{"formula": "tetragonal Zr₂TiAu", "sg": "P4/mmm", "case": "+1.6% biaxial (100) strain at constant perpendicular cell length", "xc": "r2SCAN", "average nearest-neighbour interatomic distance [Å]": 3.033, "d_min(Au–first shell) [Å]": 3.025, "longest Au–X distance (X = first-shell neighbor) [Å]": 3.200}
{"formula": "ScVO4", "sg": "Cmcm", "case": "on the lattice of AlVO4", "xc": "r2SCAN", "average nearest-neighbour interatomic distance [Å]": 1.739, "average distance from the Sc site to its 6 nearest neighbors [Å]": 2.024}
{"formula": "cubic RhSn₂", "sg": "Fm-3m", "case": "at the lattice parameters of PtSn₂", "xc": "r2SCAN", "average nearest-neighbour interatomic distance [Å]": 2.809, "average distance from the Rh site to its 8 nearest neighbors [Å]": 2.809}
{"formula": "rhombohedral Nb₂AuC", "sg": "R-3m", "case": "+1.5% biaxial (10-10) strain at constant perpendicular cell length", "xc": "r2SCAN", "average nearest-neighbour interatomic distance [Å]": 2.375, "d_min(Nb–first shell) [Å]": 2.179, "longest Nb–X distance (X = first-shell neighbor) [Å]": 2.194}
{"formula": "cubic TiPtCuIn", "sg": "F-43m", "case": "at the lattice parameters of TiNiCuIn", "xc": "r2SCAN", "average nearest-neighbour interatomic distance [Å]": 2.653, "average distance from the Pt site to its 8 nearest neighbors [Å]": 2.653}
{"formula": "tetragonal LaInC", "sg": "P4/nmm", "case": "at the lattice parameters of LaInO", "xc": "r2SCAN", "average nearest-neighbour interatomic distance [Å]": 2.672, "average distance from the C site to its 4 nearest neighbors [Å]": 2.436}
{"formula": "rhombohedral MgCaO₂", "sg": "R-3m", "case": "-2.4% biaxial (0001) strain at constant perpendicular cell length", "xc": "r2SCAN", "average nearest-neighbour interatomic distance [Å]": 2.184, "d_min(O–first shell) [Å]": 2.144, "longest O–X distance (X = first-shell neighbor) [Å]": 2.302}
{"formula": "ZnPt2In", "sg": "Pmm2", "case": "+1% biaxial strain in the (010) plane, other dimensions held", "xc": "r2SCAN", "average nearest-neighbour interatomic distance [Å]": 2.744, "d_min(In–first shell) [Å]": 2.782, "longest In–X distance (X = first-shell neighbor) [Å]": 3.092}
{"formula": "BiGaO3", "sg": "Cm", "case": "+2% biaxial strain in the (001) plane, other dimensions held", "xc": "HSE06", "average nearest-neighbour interatomic distance [Å]": 1.955, "d_min(Ga–first shell) [Å]": 1.828, "longest Ga–X distance (X = first-shell neighbor) [Å]": 2.032}
{"formula": "hexagonal MoN₂", "sg": "P-6m2", "case": "+2.25% biaxial (0001) strain at constant perpendicular cell length", "xc": "r2SCAN", "average nearest-neighbour interatomic distance [Å]": 1.644, "d_min(N–first shell) [Å]": 1.407, "longest N–X distance (X = first-shell neighbor) [Å]": 1.407}
{"formula": "tetragonal AlPN₂", "sg": "P-4m2", "case": "at the lattice parameters of AlBN₂", "xc": "PBEsol", "average nearest-neighbour interatomic distance [Å]": 1.700, "average distance from the P site to its 4 nearest neighbors [Å]": 1.659}
{"formula": "Ir2CuZn", "sg": "P4mm", "case": "+1.5% uniaxial strain along [100], other dimensions held", "xc": "r2SCAN", "average nearest-neighbour interatomic distance [Å]": 2.631, "d_min(Cu–first shell) [Å]": 2.603, "longest Cu–X distance (X = first-shell neighbor) [Å]": 2.761}
{"formula": "BaZnGa", "sg": "Imm2", "case": "on the lattice of SrZnGa", "xc": "r2SCAN", "average nearest-neighbour interatomic distance [Å]": 2.850, "average Ba-site bond length (first coordination sphere) [Å]": 3.427}
{"formula": "NbS2", "sg": "P63/mmc", "case": "on the lattice of NbSe2", "xc": "r²SCAN+D3(BJ)", "average nearest-neighbour interatomic distance [Å]": 2.504, "average distance from the S site to its 3 nearest neighbors [Å]": 2.504}
{"formula": "orthorhombic MnIrRhSn", "sg": "Pmmm", "case": "at the lattice parameters of MnCoIrSn", "xc": "PBEsol", "average nearest-neighbour interatomic distance [Å]": 2.651, "average distance from the Rh site to its 12 nearest neighbors [Å]": 2.728}
{"formula": "orthorhombic TaAs", "sg": "Immm", "case": "at the lattice parameters of TaSi", "xc": "r2SCAN", "average nearest-neighbour interatomic distance [Å]": 2.511, "average distance from the As site to its 8 nearest neighbors [Å]": 2.595}
{"formula": "tetragonal La₃Ga₂", "sg": "I4/mmm", "case": "at the lattice parameters of La₃Cd₂", "xc": "r2SCAN", "average nearest-neighbour interatomic distance [Å]": 3.267, "average distance from the Ga site to its 8 nearest neighbors [Å]": 3.290}
{"formula": "orthorhombic Ti₂AlSiGe", "sg": "Imm2", "case": "at the lattice parameters of Hf₂AlSiGe", "xc": "r2SCAN", "average nearest-neighbour interatomic distance [Å]": 2.583, "average distance from the Ti site to its 8 nearest neighbors [Å]": 2.839}
{"formula": "rhombohedral InGa₄P₅", "sg": "R3m", "case": "at the lattice parameters of InGa₄As₅", "xc": "r2SCAN", "average nearest-neighbour interatomic distance [Å]": 2.461, "average distance from the P site to its 4 nearest neighbors [Å]": 2.495}
{"formula": "MgZnTe2", "sg": "I-42d", "case": "+1% biaxial strain in the (110) plane, other dimensions held", "xc": "HSE06", "average nearest-neighbour interatomic distance [Å]": 2.716, "d_min(Zn–first shell) [Å]": 2.686, "longest Zn–X distance (X = first-shell neighbor) [Å]": 2.692}
{"formula": "rhombohedral Ga₂PSb", "sg": "R3m", "case": "[0001] axis strained by +2.4%, remaining dimensions unchanged", "xc": "r2SCAN", "average nearest-neighbour interatomic distance [Å]": 2.461, "d_min(Sb–first shell) [Å]": 2.586, "longest Sb–X distance (X = first-shell neighbor) [Å]": 2.699}
{"formula": "orthorhombic V₂PtSi₂", "sg": "Immm", "case": "at the lattice parameters of V₂NiSi₂", "xc": "r2SCAN", "average nearest-neighbour interatomic distance [Å]": 2.310, "average distance from the Pt site to its 4 nearest neighbors [Å]": 2.253}
{"formula": "Sn2CdO2Cl2", "sg": "C2/m", "case": "on the lattice of Sn2ZnO2Cl2", "xc": "r²SCAN+rVV10", "average nearest-neighbour interatomic distance [Å]": 2.299, "average distance from the Cd site to its 2 nearest neighbors [Å]": 2.135}
{"formula": "monoclinic Cu₂ZnY₂Se₅", "sg": "Cm", "case": "at the lattice parameters of Cu₂ZnIn₂Se₅", "xc": "r2SCAN", "average nearest-neighbour interatomic distance [Å]": 2.451, "average distance from the Y site to its 4 nearest neighbors [Å]": 2.737}